Calculated properties

| compound | space group | case | theory | ε(0) |
|---|---|---|---|---|
| Zn5MgO6 | P-3m1 | ε_[0001] = -0.5%, uniaxial | r2SCAN | 21 |
| HgNa2SiS4 | I-42m | - | PBEsol | 9 |